Computed values

With DFT-HSE06, we obtain for monoclinic Rb₃Dy₂TmS₆ (C2/m) (remark: 4f levels left out) a calculated least direct gap of 3.63 eV.
Calculations on Rb3Cu8S6 (C2/m) with DFT-r2SCAN yield a mean Bader basin volume (Rb) of 26.2 Å³, a mean Bader basin volume (Cu) of 12.7 Å³ and a mean Bader basin volume (S) of 24.3 Å³.